| Compound | Symmetry | Case | Functional | Remark | Result |
|---|---|---|---|---|---|
| a-SiCN:H (39 at.% H, Si36N22C28H54) | - | one NH3 molecule, energetically preferred site in one glass model, centered 0.33 Å from the nearest atom of the unperturbed network, closest approach N–Si at 1.80 Å | r²SCAN+rVV10 | not checked against measurements; the glass is a bond-switching model; bonds of the glass change | gas insertion energy E_ins (w.r.t. the free gas, negative for binding) -1.29 eV; E_sol(with ZPE) − E_sol(without ZPE) 0.13 eV |
| amorphous InGaZnO4 | - | O atom (bonded to 1 In, 1 Ga and 1 Zn at 1.85 to 2.13 Å), defect-free, quenched sample 1 | DFT-r2SCAN | such values missed their lab check; a learned potential made the glass | ¹⁷O QCC (C_Q) 5.53 MHz; asymmetry parameter of the nuclear quadrupole interaction 0.15 |
| gas-phase oxygen atom transfer reaction CuCl + N2O → CuOCl + N2 | - | - | transition-state theory with Eckart tunneling on r²SCAN-D4//ωB97X-D3(BJ) | the same calculation in ωB97M-V missed its lab check on rates; spin-contaminated; needs a change of spin, so may be far slower | log10 of the high-pressure-limit rate constant (cm³ molecule⁻¹ s⁻¹) for the singlet pathway at 100 °C -18.1; log10 of the high-pressure-limit rate constant (cm³ molecule⁻¹ s⁻¹) for the singlet pathway at 200 °C -16.8; log10 of the high-pressure-limit rate constant (cm³ molecule⁻¹ s⁻¹) for the singlet pathway at 300 °C -15.9; log10 of the high-pressure-limit rate constant (cm³ molecule⁻¹ s⁻¹) for the singlet pathway at 400 °C -15.2 |
| amorphous indium gallium zinc oxide with an atomic ratio of In:Ga:Zn = 1:2:1 | - | O atom (bonded to 2 In, 1 Ga and 1 Zn at 1.96 to 2.16 Å), non-defective cell, melt-quench realization 2 | r²SCAN with semicore states | such values missed their lab check; a learned potential made the glass | ¹⁷O QCC (C_Q) 1.73 MHz |
| zinc-blende SiC | - | (P_Si–H_i) defect complex, most favourable atomic arrangement for each defect charge | DFT-HSE06 | the pair may not be bound; not checked against measurements | transition level (2+/0) above E_v 1.35 eV; rate of change with pressure of E_T − E_V for the (+2/0) level 0 meV/GPa; pressure dependence of the (+2/0) level depth below E_C, d(E_C − E_T)/dP -2 meV/GPa |
| cubic Mo3Si | Pm-3n | O at a vacancy trap on the Si sublattice, O-Mo coordination number 4, one Mo leaves its site to form the antisite Mo_Si, incl. vacancy formation, μ_O from O2(g), μ_Si from the pure element | r²SCAN+rVV10 on rescaled r²SCAN geometries | not checked against measurements | solution energy without ZPE correction 2.12 eV; energy of solution corrected for zero-point vibrations using r2SCAN frequencies 2.16 eV |
| interstitial H near the interface of SiO2 on the polar faces of GaN | - | 0.1 Å into the amorphous SiO2 from interface 2, the N face, (000-1), of GaN against SiO2, bonded to 1 N at charge +1, bonded to 1 Si at charge -1, Fermi level at the VBM of GaN, against H2 molecules | DFT-r2SCAN | one site in one model; the H stays a proton, with its electrons on the stack's own atoms; not checked against measurements | ΔH_f (q = 0) 1.32 eV |
| (101) face of alpha-cristobalite (SiO2) bearing 4.9 silicon-bonded CH3 groups per square nanometer | - | surface Si atom (bonded to 3 O, and to F of the adsorbate; 2.3 Å below the adsorbate-free surface's top heavy atom) beside reacted ClF3 (split into ClF (with no bond to the surface), CH3F (with CH3 from the slab, with no bond to the surface) and F (on Si)), adsorption density 0.61 nm⁻² | HSE06 ΔSCF on r²SCAN+rVV10 geometries | its lab check passed, but had no case like this; other products may be lower | BE(Si 2p3/2) relative to E_vac of the surface prior to adsorption (single-line experimental calibration) 108.27 eV; Si 2p3/2 chemical shift referenced to the substrate's own Si 2p3/2 line 0.81 eV |
| m-HfO2 | - | (F_O–F_i) defect complex, charge +1, spin 1/2, on the O site with 3 Hf at a mean 2.08 Å, about C1 symmetry, nucleus: Hf with 7 O at 2.06 to 2.20 Å, 2.16 Å from the atom with the most spin | DFT-HSE06 | a lower, rearranged state exists; the isotropic part lacks core polarization | ¹⁷⁷Hf A-tensor eigenvalue of smallest magnitude -17.8 MHz; hafnium-177 hyperfine interaction tensor eigenvalue with the middle absolute value -18.9 MHz; hafnium-177 hyperfine interaction tensor eigenvalue farthest from zero -20.7 MHz |
| gas-phase dissociative ionization e⁻ + CF3CF2CHF2 → n-C3F7⁺ + H + 2 e⁻ | - | parent molecule: 1,1,1,2,2,3,3-heptafluoropropane | r²SCAN-D4//ωB97X-D3(BJ) | - | thermodynamic threshold (T = 0 K) 13.27 eV |
| gaseous Sn(allyl)2 | - | name: bis(allyl)tin | ωB97X-D3(BJ) | - | ZPE 3.825 eV |
| Si | - | Au_i defect, total magnetic moment 1 μB for q = 0 and 0 μB for q = -1, metastable configuration at q = 0 | DD-r²SCAN | one charge is never the lowest (negative U); such values missed their lab check | vertical absorption energy for exciting an electron from the defect at charge -1 to the conduction band 0.86 eV; classical (Franck-Condon) emission energy for radiative hole capture at charge -1 0.29 eV |
| one Ni atom on free-standing pristine monolayer InSe | - | - | rev-vdW-DF2 on r²SCAN+rVV10 geometries | not checked against measurements | energy barrier for passing through the monolayer from its lowest-energy site 1.31 eV |
| monoanion [TaCl2(OH)4]⁻ in water solution | - | octahedral, S = 0 | ωB97M-V/SMD//B3LYP-D4 with no outer waters | - | HOMO energy -9.822 eV; E_LUMO (possibly a diffuse state) 0.700 eV; solvation free energy (continuum model) -246.9 kJ mol⁻¹; μ about the COM 3.58 D |
| gas-phase YCl2Br fragmenting into YCl2 and atomic bromine | - | - | r²SCAN-D4//ωB97X-D3(BJ) | not checked against measurements | 0 K bond dissociation energy 4.70 eV |
| cubic Rh | Fm-3m | substitutional Pd solute on the Rh site at a coherent (111) twin boundary | PBEsol on r²SCAN geometries | not checked against measurements | segregation energy at the site closest to the fault plane (negative = bound) -0.016 eV |
| amorphous indium gallium zinc oxide with an atomic ratio of In:Ga:Zn = 2:2:1 | - | O atom (bonded to 4 In; 3.50 Å from the defect) at interstitial H (charge -1; as a hydroxyl; nearest metals Zn at 2.4 Å, In at 2.7 Å, In at 2.8 Å, Ga at 2.9 Å and In at 3.1 Å) | DFT-r2SCAN | such values missed their lab check; a learned potential made the glass; metals trap two of the electrons, and in HSE06 such forms are almost never as stable as charge +1 | ¹⁷O QCC (C_Q) -1.61 MHz; asymmetry parameter of the nuclear quadrupole interaction 0.13 |
| full-Heusler Ga2RhLi | - | - | r²SCAN with spin–orbit coupling | not checked against measurements | specific Sharvin conductance, (001) plane 0.921 ×10¹⁵ S/m²; specific Sharvin conductance, (110) plane 0.884 ×10¹⁵ S/m²; specific Sharvin conductance, (111) plane 0.918 ×10¹⁵ S/m²; orientation-averaged ballistic conductance per unit area 0.907 ×10¹⁵ S/m² |
| magnesium- and titanium-codoped wurtzite AlN, with 16.7% and 16.7% of cation sites occupied, respectively | - | (0001) film, +3% epitaxial strain, one Al32Mg8Ti8N48 SQS supercell | DFT-r2SCAN | the same calculation in r2SCAN+rVV10 missed its lab check; functionals disagree widely | thickness coupling coefficient kt² 31.3 % |
| SiOₓ (amorphous, x = 1.5, cell formula Si44O66) | - | reaction Si-O + H2O → Si-OH + H-O of one molecule with one Si-O bond, one typical bond, r = 1.6 Å, θ(Si–O–Si) = 156°, nearest neighbors of attacked Si: 4 O, of leaving O: 2 Si | transition-state theory on r²SCAN+rVV10 | not checked against measurements; the glass is a bond-switching model; may be several orders of magnitude too high; the attacked bond doesn't fully break; a higher saddle may lie on the way; no tunnelling or back reaction | log10(k/s⁻¹) at 25 °C, with the molecule already next to the bond -7.0; decadic logarithm of the rate in s⁻¹, normalised per bond, with the dissolved molecules in equilibrium with 1 bar of gas at 25 °C -16.8 |
| YF3(010) slab | - | ligand transfer F* + BCl3 → Cl* + BFCl2, which hands Cl to a top Y atom (originally bonded to 8 F), 1.66 nm^2 surface supercell | r²SCAN+rVV10 | not checked against measurements | E_ads of the reactant prior to reaction (more negative = stronger binding) -0.98 eV; E_rxn, isolated reactants to isolated products -0.49 eV; ΔE from separated reactants to adsorbed products, prior to desorption -0.84 eV; energy change on desorption of the gaseous product 0.35 eV |
| model native oxide of Cu: Cu2O(100), bridging OH coverage 5.6 per nm² | - | reaction RuCp2 → C10H9Ru* + H* (by C-H scission, and then H2O leaves to the gas, taking the surface's OH with it; RuCp2 = bis(cyclopentadienyl)ruthenium), simulation cell cross-section 1.43 nm² | HSE06-D3(BJ)//r²SCAN+rVV10 | not checked against measurements | ΔE, separated reactants → separated products -0.48 eV |
| gas-phase reaction MoCp(CO)2(NO) → MoCp(CO)2 + NO | - | - | PBE0-D3(BJ) | - | initial-state Mo-N bond length for the ligand that is lost 1.797 Å; Wiberg-Mayer bond order to the leaving group (total) 1.52; relaxed bond force constant k_relaxed for the bond that dissociates 526 N/m; sum of Bader atomic charges over the leaving ligand in the reactant -0.48 e; electronic dissociation energy to unrelaxed fragments 364 kJ mol⁻¹ |
| cubic GaAs | F-43m | Be_Ga at the Ga core of the 30° Shockley partial dislocation, Burgers vector 1/6⟨112⟩, line along ⟨110⟩, glide plane (111), core structure: glide set, with its core atoms paired along the line, one defect per 16.0 Å of line | HSE06 on r²SCAN geometries | the same calculation in r2SCAN missed its lab check in Si; includes the potential of a charged line, which depends on the cell | binding energy to the dislocation (positive = attractive) at a Fermi level 0.42 eV above the VBM 0.72 eV; binding energy to the dislocation (positive = attractive) at a Fermi level 1.27 eV above the VBM -0.10 eV |